DFT results

calcium pyroarsenate (Ca2As2O7) [P-1, triclinic]
functional: r²SCAN
static dielectric constant ε0: 10

BePb3S4 [C2/m]
functional: r²SCAN
static dielectric constant ε0: 34